Q: What does HSE06 give for a (010)-oriented surface of monoclinic ordered Hg0.2Zn0.8S0.4Te0.6 (Cm) (6.2-Å-thick slab)?
A: The calculated Eg^dir is 2.483 eV.

Task: estimate the HSE06 result for a (100)-oriented surface of orthorhombic MgPb4S4Se (Imm2) (8.1-Å-thick slab).
Answer: calculated Eg^dir 2.113 eV

Q: What does GW (G0W0@r2SCAN) give for a two-dimensional (2D) nanosheet of monoclinic ordered GeSe0.5Te0.5 (P21/m) (1 monolayer)?
A: The calculated Eg^dir is 1.029 eV.

Q: What does HISS give for orthorhombic Ba2ZnBi2 (Ibam)?
A: The calculated Eg^dir is 0.960 eV.

Q: What does HISS give for a (100)-oriented surface of Gd2S3-type Sc2O3 (11.2-Å-thick slab)?
A: The calculated Eg^dir is 5.092 eV.
In experiments on bulk Sc2O3 (Ia-3), the band gap is 6.0 eV (approximate).

Q: What does HSE06+D3 give for monoclinic PtSe2Br2 (C2/m)?
A: The calculated Eg^dir is 1.528 eV.

Q: What does HSE06 give for a (001)-oriented surface of tetragonal Hf2TiO6 (P42/mnm) (14.0-Å-thick slab)?
A: The calculated Eg^dir is 4.006 eV.

Task: estimate the mTASK result for a two-dimensional (2D) nanosheet of rhombohedral Bi2S2Te (R3m) (1 monolayer).
Answer: calculated Eg^dir 2.195 eV

Task: estimate the BLYP result for a (001)-oriented surface of monoclinic CuIrS2 (C2/m) (12.2-Å-thick slab).
Answer: calculated Eg^dir 0.687 eV

Task: estimate the HISS result for a (100)-oriented surface of orthorhombic MgLaNO (Pca21) (5.7-Å-thick slab).
Answer: calculated Eg^dir 2.768 eV

Q: What does HSE12 give for a (100)-oriented surface of tetragonal ordered Hg0.8Zn0.2S (I-4m2) (8.1-Å-thick slab)?
A: The calculated Eg^dir is 2.049 eV.

Task: estimate the HSE06 result for orthorhombic BaSrCdPBi (Cmc21).
Answer: calculated Eg^dir 0.565 eV

Q: What does TPSS give for In2GaP2As (I-4m2)?
A: The calculated Eg^dir is 0.532 eV.

Task: estimate the GGA-PBEsol result for a (110)-oriented surface of monoclinic La3AgO6 (P2/m) (12.7-Å-thick slab).
Answer: calculated Eg^dir 1.089 eV

Task: estimate the HISS result for scheelite SrWO4 (I41/a).
Answer: calculated Eg^dir 6.968 eV

Q: What does HSE06 give for a (100)-oriented surface of tetragonal ScCuOS (P4/nmm) (12.6-Å-thick slab)?
A: The calculated Eg^dir is 2.331 eV.

Q: What does HSE06 give for a film with its surfaces parallel to the (001) planes of LaBiO4 (slab thickness of about 10 Å, indexed in the ordered cell, O atoms nearest the surface replaced with S)?
A: The calculated Eg^dir is 1.245 eV.

Task: estimate the GGA-PBEsol result for a (100)-oriented surface of tetragonal CsRbCaCl4 (I4mm) (8.0-Å-thick slab).
Answer: calculated Eg^dir 4.622 eV

Q: What does HSE06 give for a (010)-oriented surface of monoclinic Pb4AsI5 (C2/m) (8.9-Å-thick slab)?
A: The calculated Eg^dir is 2.023 eV.

Task: estimate the HSE06 result for a (010)-oriented surface of monoclinic ordered In0.5Ga0.5P (Cm) (10.0-Å-thick slab).
Answer: calculated Eg^dir 2.041 eV
As measured, bulk In0.5Ga0.5P (alloy, F-43m) has a band gap of 1.9 eV (298 K, direct, random alloy (disordered Ga/In)).

Task: estimate the r²SCAN result for a (100)-oriented surface of tetragonal AgInGeO4 (I-4) (5.4-Å-thick slab).
Answer: calculated Eg^dir 1.277 eV

Q: What does HSE06 give for the (001) surface of CsHg2GaTe4 (I222) (4.7 Å film)?
A: The calculated Eg^dir is 2.828 eV.

Task: estimate the GW (G0W0@PBEsol) result for monoclinic Bi2STeI2 (Pm).
Answer: calculated Eg^dir 2.169 eV

Task: estimate the MGGAC result for the (100) surface of SrGeV2O8 (C2/m) (8.4 Å film).
Answer: calculated Eg^dir 1.731 eV

Task: estimate the HISS+SOC result for a (100)-oriented surface of monoclinic SrAgTaS4 (P21/m) (11.8-Å-thick slab).
Answer: calculated Eg^dir 3.118 eV

Q: What does TASK give for a (010)-oriented surface of monoclinic ordered Al0.8Ga0.2P0.6As0.4 (Cm) (7.8-Å-thick slab)?
A: The calculated Eg^dir is 2.184 eV.

Task: estimate the GW (G0W0@r2SCAN) result for monoclinic Cu2CdGeS3Te (Cm).
Answer: calculated Eg^dir 0.971 eV

Q: What does HISS give for a film with its surfaces parallel to the (010) planes of Ge3O4 (approximately 12 Å thick, with S on the outermost O sites)?
A: The calculated Eg^dir is 2.637 eV.

Task: estimate the HSE06 result for a (010)-oriented surface of monoclinic Ca2ScSbO6 (P21/c) (11.3-Å-thick slab).
Answer: calculated Eg^dir 4.067 eV

Task: estimate the HISS+SOC result for the (010) surface of CsSnFBr2 (P21/m) (13.1 Å film) (remark: doubtful: the cells may differ in a second way, such as a distortion that only some of them made, so their differences needn't come from the stated change).
Answer: calculated Eg^dir 4.182 eV

Q: What does HSE06 give for orthorhombic Al5NP3As (Imm2)?
A: The calculated Eg^dir is 1.891 eV and the directionally averaged hole effective mass (harmonic mean) is 0.406 m_0.

Task: estimate the HSE06 result for monoclinic Sn2Te5 (C2/m).
Answer: calculated Eg^dir 1.114 eV